When the (100) surface of PbSbS2Br in C2/m (film thickness 20.5 Å) is calculated with GGA-PBE (remark: doubtful: it includes the strain energy of another functional's geometry), the surface energy is 0.15 J/m2.
We ran WC on the (100) surface of Ga3PAs2 in Pmn21 (film thickness 5.9 Å) (remark: doubtful: it includes the strain energy of another functional's geometry) and found that its surface energy is 0.77 J/m2.
We ran EAM (force field) on the (11-20) surface of intermetallic NiAl3 in R-3m (film thickness 7.1 Å) and found that its surface energy is 1.29 J/m2.
We ran GGA-PBEsol on the (010) surface of intermetallic TaW in Cmmm (film thickness 6.9 Å) and found that its surface energy is 3.10 J/m2.
We ran GGA-PBEsol on the (010) surface of platinum palladium silicide PtPdSi2 in P21/m (film thickness 5.3 Å) and found that its surface energy is 1.71 J/m2.
We ran DFT-LDA on the (0001) surface of zirconium carbide Zr3C2 in R-3c (film thickness 8.0 Å) (remark: doubtful: it includes the strain energy of another functional's geometry) and found that its surface energy is 1.18 J/m2.
When the (100) surface of Ga2Al3P2As3 in Imm2 (film thickness 4.0 Å) is calculated with PET-OMAD-S+D3(BJ) (machine-learned potential), the surface energy is 0.95 J/m2.
When the (110) surface of sphalerite-type CdSe (film thickness 6.6 Å) is calculated with PET-OMat-S+D3(BJ) (machine-learned potential), the surface energy is 0.48 J/m2.
We ran MACE-MPA-0 (machine-learned potential) on the (100) surface of VNbSe4 in Cmmm (13.0 Å film) and found that its surface energy is 0.22 J/m2.
When the (110) surface of K2ClBr in P4/mmm (film thickness 9.8 Å) is calculated with GGA-PBE, the surface energy is 0.10 J/m2.
When the (110) surface of orthorhombic tridymite (SiO2) in C2221 (film thickness 4.4 Å) is calculated with GGA-PBEsol, the surface energy is 0.57 J/m2. When SiO2 (phase not stated) is measured, the mean surface energy is 0.307 J/m² (silica).
We ran GGA-PBE on the (100) surface of platinum nickel germanide PtNiGe in I-4m2 (film thickness 9.7 Å) and found that its surface energy is 1.26 J/m2.
When the (001) surface of intermetallic WMo in Imma (film thickness 8.9 Å) is calculated with PET-OMat-S (machine-learned potential), the surface energy is 2.99 J/m2.
When the (010) surface of Al6As5P in Cm (film thickness 18.1 Å) is calculated with GGA-PBE, the surface energy is 0.72 J/m2.
When the (110) surface of intermetallic PtNi3Al4 in P4/mmm (film thickness 4.1 Å) is calculated with PET-OMat-S (machine-learned potential), the surface energy is 1.47 J/m2.
We ran PET-OMat-S (machine-learned potential) on the (110) surface of intermetallic MnZn in Pm-3m (film thickness 8.3 Å) and found that its surface energy is 1.39 J/m2.
When the (001) surface of monoclinic HfO2 (film thickness 7.9 Å) is calculated with r2SCAN+D3(BJ), the surface energy is 1.83 J/m2.
When the (100) surface of rutile GeO2 (film thickness 4.4 Å) is calculated with DFT-LDA (remark: doubtful: it includes the strain energy of another functional's geometry), the surface energy is 1.27 J/m2.
We ran DFT-LDA on the (11-20) surface of PbCdSSe in R3m (film thickness 6.0 Å) and found that its surface energy is 0.47 J/m2.
We ran GGA-PBEsol on the (10-10) surface of cinnabar-type HgSe (film thickness 6.1 Å) and found that its surface energy is 0.34 J/m2.
When the (100) surface of Hf2CSi in Imm2 (film thickness 9.3 Å) is calculated with rev-vdW-DF2 (remark: doubtful: it includes the strain energy of another functional's geometry), the surface energy is 2.00 J/m2.
When the (11-20) surface of In2AlP2As in P3m1 (film thickness 6.2 Å) is calculated with PET-OMat-S (machine-learned potential), the surface energy is 0.58 J/m2.
We ran GGA-PBEsol on the (11-20) surface of TaMoCN in P-6m2 (film thickness 4.4 Å) and found that its surface energy is 3.06 J/m2.
We ran GGA-PBEsol on the (010) surface of copper selenide CuSe2 in Pnnm (film thickness 9.2 Å) and found that its surface energy is 0.26 J/m2.
We ran GGA-PBE on the (100) surface of barium strontium hafnium oxide BaSrHf2O6 in I-42m (film thickness 11.6 Å) (remark: doubtful: it includes the strain energy of another functional's geometry) and found that its surface energy is 1.23 J/m2.
When the (11-20) surface of Al2NP in P3m1 (film thickness 6.9 Å) is calculated with vdW-DF-C09 (remark: doubtful: it includes the strain energy of another functional's geometry), the surface energy is 0.74 J/m2.
When the (001) surface of β-FeB in Pnma (4.0 Å film) is calculated with GGA-PBE, the surface energy is 2.65 J/m2.
We ran PET-OMAD-S (machine-learned potential) on the (100) surface of intermetallic AgCu2Sn in Pmn21 (film thickness 4.4 Å) and found that its surface energy is 0.89 J/m2.
When the (11-20) surface of indium aluminum antimonide InAlSb2 in R3m (film thickness 4.5 Å) is calculated with MACE-MPA-0 (machine-learned potential), the surface energy is 0.38 J/m2.
When the (001) surface of rutile TiO2 (film thickness 8.8 Å) is calculated with GGA-PBEsol (remark: doubtful: it includes the strain energy of another functional's geometry), the surface energy is 1.25 J/m2. Experimentally, TiO2 (rutile, P42/mnm) has a mean surface energy of 2.2 J/m² (calorimetry).
We ran GGA-PBEsol on the (110) surface of CsCl-type RbBr in Pm-3m (11.5 Å film) and found that its surface energy is 0.17 J/m2.
We ran rev-vdW-DF2 on the (010) surface of Y3Ru in Pnma (4.5 Å film) (remark: doubtful: it includes the strain energy of another functional's geometry) and found that its surface energy is 1.05 J/m2.